First-principles data

HSE gives Ba2PbUO6 in No. 225 a calculated energy gap of 2.51 eV.

r²SCAN predicts that the (11-20) surface of Mg2Rh3Bi in No. 164 has a work function of 4.35 eV.